Simulation summary

compound & system & method & remark & result \\
\hline
gaseous Cu(NMe2)2⁺ & cation of: bis(dimethylamido)copper & ωB97M-V//ωB97X-D3(BJ) & a ground state's spin is unsure; spin-contaminated & lowest-energy spin multiplicity 1 \\
dried amorphous SiO2, with strained, exposed Si and 1.4 free OH per nm² & band of the Si-O stretch of O bonded to Hf and Si (mixed with the Hf-O stretch of O bonded to Hf and Si; one mode per cell) at the reacting site after the step O-H* + HfCl4 → O-HfCl3* + HCl, 1.5 nm² cell & r2SCAN+rVV10 & one small patch, and a learned potential made the glass; the product may have lower forms & average length of the stretching bonds 1.628 Å; interatomic force constant along the bond axis, from the Cartesian Hessian 21.6 eV/Å²; share of the assigned vibration in the band 51 % \\
porous organosilicate glass (SiCOH) with two methyl groups to three Si (modelled as Si27C18O45H54) & reaction Si-CH3 + H2 → Si-H + CH4 of one molecule with one Si-CH3 bond, at one 1.83 Å bond picked for a low product, with the attacked Si bonded to 3 O and 1 C, and the leaving C to 3 H and 1 Si at angles of 110°, 110° and 111° to the bond & PBE0-D3(BJ) on r2SCAN+rVV10 geometries & barely checked against measurements; the glass is a bond-switching model; other bonds change too; probably about 0.2 eV too low, to judge by coupled cluster on molecules & transition state energy E$_{TS}$ (referenced to the free gas and pristine glass) 2.99 eV; E$_{TS}$ − E(lowest state of the molecule beside the bond) 2.72 eV \\
reaction Ru(C6H6)* → Ru(cyclo[CCHCHCHCHCH])* + H* on Al-terminated RuAl(100) & - & harmonic transition-state theory on optB88-vdW//rev-vdW-DF2 & the same calculation in rev-vdW-DF2 missed its lab check on barriers & log10(k$_1$/s⁻¹), forward step, T = 200 °C -9.1; log10(k$_1$/s⁻¹), forward step, T = 300 °C -5.3; log10(k$_1$/s⁻¹), forward step, T = 400 °C -2.6; common logarithm of the rate constant of the back reaction in s⁻¹ per site, at 300 °C and unit coverages 2.6 \\
loss of one H atom from adsorbed CH$_3$CH(CH$_3$)NCH to the surface, forming CH$_3$C(CH$_3$)NCH* and H*, on Si-terminated CoSi$_2$(111) & - & rev-vdW-DF2 & - & breaking C-H bond distance at the TS 1.61 Å; absolute value of the transition-state imaginary frequency, frozen slab 747 cm⁻¹; net atomic Bader charges summed over the adsorbate in the transition state -1.51 e; ZPE correction to the forward barrier -0.20 eV \\
amorphous-phase InGaZnO$_4$ & Ga atom (bonded to 4 O; 3.99 Å from the defect) at interstitial H (charge -1; as a hydroxyl; nearest metals Zn at 2.4 Å, Ga at 2.5 Å, Ga at 2.5 Å, In at 2.7 Å and Zn at 3.2 Å) & r2SCAN & not checked against measurements; a learned potential made the glass; metals trap two of the electrons, and in HSE06 such forms are almost never as stable as charge +1; includes a lasting rearrangement of the glass; without the cell's charged background, about 0.2 eV higher per unit of positive charge; with the core hole its sign may differ & initial-state Ga 1s core-level shift (CLS) from the mean Ga binding energy in the defect-free film -0.23 eV; Ga 1s BE shift (initial state only, same atom, defective minus pristine) 0.04 eV \\
pristine Cu(111) & Al atom (bonded to 3 Cl, and to 3 Cu of the surface) of intact adsorbed AlCl3, at a coverage of 1.14/nm² & RPBE ΔSCF on r2SCAN+rVV10 geometries & not checked against measurements & XPS chemical shift of Al 2p3/2 vs. Al bonded to 3 Cl in AlCl$_3$(g) (adsorbate-free surface work function added) -3.93 eV \\
wurtzite AlN & P atom occupying a N lattice site (PN), charge +1, spin 1/2, about C3v symmetry, nucleus: Al with 4 N at 1.90 to 1.91 Å, 3.1 Å from the atom with the most spin & r2SCAN on HSE06 geometries & - & ²⁷Al C$_Q$ 1.18 MHz; integrated spin magnetization in the atom's Voronoi volume 0.001 electrons \\
TS2 of the aqueous Si(OH)$_2$F-OSi(OH)$_3$ + H$_3$PO$_4$ + H$_3$O⁺ reaction (Si–O cleavage, cluster model of SiO$_2$) & 3 further explicit waters, etchant at 1 mol/L, its parts already together, associative path; at this point: H transfer & B3LYP-D4/C-PCM & - & length of the Si–O bond to the leaving group 1.931 Å; magnitude of the imaginary wavenumber 513 cm⁻¹ \\
amorphous In-Zn oxide (In:Zn = 5:1) & O atom (bonded to 3 In and 1 Zn; 3.50 Å from the defect) at interstitial H (charge -1; as H on metal; nearest metals In at 1.8 Å, In at 2.6 Å, In at 2.7 Å, In at 3.0 Å and In at 3.1 Å) & LAK on r2SCAN geometries & such values missed their lab check; a learned potential made the glass; usually not the lowest form at this charge; the sign means little, as η is near 1 & ¹⁷O QCC (C_Q) 1.73 MHz \\
short-circuited metal-ferroelectric-metal capacitor of P4mm KNbO$_3$(001) with SrO-terminated SrRuO$_3$(001) as the metal & film: 17 cation layers, termination: NbO$_2$, electrodes: SrRuO$_3$ (cubic perovskite) strained to the film, model: abrupt single-domain & TASK on r2SCAN+rVV10 geometries & the same calculation in r2SCAN+rVV10 missed its lab check; carriers spilled into the film in r2SCAN+rVV10, so barriers and fields reflect a pinned band edge, not the interface; includes any change in the interface's bonding & Δφ$_{Bn}$ on switching P from pointing toward the electrode to pointing away from it 0.75 eV \\
the aqueous reaction H2O2 + Sn(OH)3(OSi(OH)3) → Sn(OH)3(OOH) + Si(OH)4 & undissociated molecules at 1 mol/L in pure water, no explicit solvent & ωB97M-V/SMD//B3LYP-D4 & checked against only a few measurements & Gibbs free energy of reaction at 25 °C 14.5 kJ/mol; reaction electronic energy 28.6 kJ/mol \\
reactant complex of the gas-phase oxidative addition Rh(acac) + HCl → RhH(acac)Cl & triplet; acac: acetylacetonate & ωB97X-D3(BJ) & a ground state's spin is unsure & ΔS with respect to the free reactants at 298 K and 1 bar -129.2 J/(mol K) \\
amorphous Si3N4 with 4.3 NH2 and 4.3 NH per nm² & reaction CH3O3S* + H* → MeSO3H at a full inhibitor layer of methanesulfonic acid (bound by MeSO3H + NH2* → CH3SO3* + NH3; 3.4 per nm²), 1.16 nm² cell & rev-vdW-DF2//r2SCAN+rVV10 & r2SCAN+rVV10 missed its lab check on layers' densities and losses; a lower path may exist; its edge-sharing tetrahedra may be unusually reactive; one patch of a glass that a learned potential made; the slab has a lower form & activation energy (E$_{act}$) 3.01 eV \\
rock-salt MgO & Ag at an interstitial site ($\mathrm{Ag_{i}}$) & HSE06 & - & d$_{NN}$(Ag–O) at q = +3 1.88 Å; d$_{NN}$(Ag–O) at q = +2 1.91 Å; d$_{NN}$(Ag–O) at q = +1 2.01 Å; d$_{NN}$(Ag–O) at q = 0 2.16 Å; d$_{NN}$(Ag–O) at q = -1 2.25 Å \\
Y-doped tetragonal (P42/nmc) HfO$_2$ with Y on 6.25% of cation sites and compensating vacancies on 1.56% of O sites & in-plane lattice fixed to the polar phase's (001) plane at -3% biaxial strain, most stable orientation of this phase, one Hf$_{30}$Y$_2$O$_{63}$ special quasirandom structure & r2SCAN+rVV10 & this method missed its lab check & mean static dielectric constant at fixed strain 39.0; total (electronic + ionic) out-of-plane dielectric constant at fixed strain, with the fourfold axis normal to the film 18.7; minimum principal value of the static relative permittivity tensor at fixed strain 18.7; second-largest principal static permittivity at constant strain 47.5; ε$_{max}$^S (static, largest principal value) 50.8 \\